{"formula": "H-adsorbed Si(100) (θ = 1.7 H/nm², clean starting surface: p(2×2), buckled dimers)", "case": "reaction 1/2 H2(g) → H(surface), 1.18 nm² surface cell", "xc": "HSE06//r²SCAN+rVV10", "remark": "r2SCAN+rVV10 missed its lab check on metals", "mean ΔE_rxn from zero up to this coverage [eV]": -1.06}
{"formula": "one Ru atom adsorbed on two Pd monolayers grown pseudomorphically on Mo(110)", "xc": "r²SCAN+rVV10", "remark": "the adatom is metastable, as it's lower once it enters or rearranges the surface; the adatom is partly embedded, or the surface buckles under it; probably depends on the cell's size; the added element's arrangement is assumed", "energy change when the adatom swaps with a surface atom [eV]": -0.210}
{"formula": "monoclinic ZrO2", "sg": "P21/c", "case": "vacancy of Zr, charge -3, spin 1/2, about C1 symmetry, nucleus: Zr with 7 O at 1.96 to 2.32 Å, 4.68 Å from the atom with the most spin", "xc": "PBEsol on HSE06 geometries", "remark": "this charge is never the stable one; the isotropic part is numerically unsure by about 3 MHz; the isotropic part lacks core polarization", "⁹¹Zr isotropic hyperfine coupling constant [MHz]": -2.50}
{"formula": "Zn_Rh substitutional defect in the outermost plane of the stepped Rh(211) facet", "xc": "rev-vdW-DF2", "z(Zn) − z(top atoms of clean surface) [Å]": 0.07, "off-centre displacement of the zinc atom [Å]": 0.07, "d_min(Zn–Rh) [Å]": 2.66, "net Bader charge of Zn [e]": 0.32, "largest shift in a host atom's position [Å]": 0.04}